Within r²SCAN, Ca2CoRu3B4 (P-4m2) is found to have a ρλ figure of merit along the worst transport axis of 92.5 ×10⁻¹⁶ Ω m². SrSnSi (#12) was studied in r²SCAN, where its ρλ figure of merit along the worst transport axis equals 228 ×10⁻¹⁶ Ω m². NiRu<sub>2</sub>B<sub>2</sub> (#127) was studied in r²SCAN, where its ρλ figure of merit along the worst transport axis equals 11.7 ×10⁻¹⁶ Ω m². VFe14Ga (Cmmm) was studied in r²SCAN, where its ρλ figure of merit along the worst transport axis equals 17.9 ×10⁻¹⁶ Ω m² and its degree of spin polarization of the current equals 53 %. Ca<sub>2</sub>TiPt<sub>4</sub>Si<sub>3</sub> (#115) was studied in r²SCAN, where its ρλ figure of merit along the worst transport axis equals 30.1 ×10⁻¹⁶ Ω m². FeNiPt (#9) was studied in r²SCAN, where its ρλ figure of merit along the worst transport axis equals 14.0 ×10⁻¹⁶ Ω m² and its degree of spin polarization of the current equals 70 %. Ta<sub>2</sub>Pt<sub>9</sub>Zn (#123) was studied in r²SCAN, where its ρλ figure of merit along the worst transport axis equals 88.8 ×10⁻¹⁶ Ω m². Within r²SCAN, Re<sub>7</sub>B<sub>3</sub> (#186) is found to have a ρλ figure of merit along the worst transport axis of 16.7 ×10⁻¹⁶ Ω m².